WNbTiN₃ (P-6)
functional: MACE-MPA-0 (machine-learned potential)
lowest optical phonon at the zone centre (negative if imaginary): 137.0 cm⁻¹

SnNbTi₂ (Fm-3m)
functional: PET-OMat-S (machine-learned potential)
lowest optical phonon at the zone centre (negative if imaginary): 147.5 cm⁻¹

Zn₂C₃ (C2/m)
functional: DFT-HSE06
lowest optical phonon at the zone centre (negative if imaginary): 96.28 cm⁻¹

HfSn2PtS8 (C2/m), -1.5% biaxial strain in the (100) plane
functional: DFT-PBEsol
lowest optical phonon at the zone centre (negative if imaginary): -70.06 cm⁻¹

Al₂TiHf (P4/mmm), +4.5% shear, axes [001] and [110]
functional: PET-MAD-S 1.6 (machine-learned potential)
lowest optical phonon at the zone centre (negative if imaginary): 200.2 cm⁻¹

N2O (Pnma), at 2 GPa
functional: rVV10
lowest optical phonon at the zone centre (negative if imaginary): 35.12 cm⁻¹

In2AlBAs4 (Amm2), at 1 GPa
functional: DFT-PBEsol
lowest optical phonon at the zone centre (negative if imaginary): 39.87 cm⁻¹

CdBaOS (P6₃mc)
functional: PET-OMAD-S+D3(BJ) (machine-learned potential)
lowest optical phonon at the zone centre (negative if imaginary): 49.00 cm⁻¹
mean lattice thermal conductivity at 300 K: 3.697 W/(m K)
lattice thermal conductivity across the c axis at 300 K: 3.957 W/(m K)
lattice thermal conductivity along the c axis at 300 K: 3.177 W/(m K)
mean lattice thermal conductivity at 300 K with a single isotope of each element: 3.731 W/(m K)

AuBa₂P (Fm-3m)
functional: DFT (LDA)
lowest optical phonon at the zone centre (negative if imaginary): 67.58 cm⁻¹

NiHfGe (P6₃mc)
functional: PET-OMat-S (machine-learned potential)
lowest optical phonon at the zone centre (negative if imaginary): 106.9 cm⁻¹

Ga₂Sc (Cmcm)
functional: PET-OMAD-S (machine-learned potential)
lowest optical phonon at the zone centre (negative if imaginary): 62.63 cm⁻¹

Y₂ScN₃ (Immm)
functional: DFT-PBEsol
lowest optical phonon at the zone centre (negative if imaginary): 41.57 cm⁻¹

NiPtCo₂Fe₂ (P4/mmm)
functional: EAM (force field)
lowest optical phonon at the zone centre (negative if imaginary): 109.2 cm⁻¹

Ca₂NaKCl₂Br₄ (Amm2)
functional: DFT-r2SCAN
lowest optical phonon at the zone centre (negative if imaginary): 35.08 cm⁻¹
mean electronic relative permittivity: 2.844
long-wavelength refractive index (mean over directions): 1.686

CdIn2SiO6 (R3), +2.25% biaxial strain in the (0001) plane
functional: r2SCAN+D4
lowest optical phonon at the zone centre (negative if imaginary): 100.1 cm⁻¹
mean electronic relative permittivity: 4.327
long-wavelength refractive index (mean over directions): 2.080
birefringence (extraordinary less ordinary index): -0.085

BaCsF₃ (R3c), constrained to the FrBaF₃ lattice
functional: PET-MAD-S 1.6 (machine-learned potential)
lowest optical phonon at the zone centre (negative if imaginary): 43.62 cm⁻¹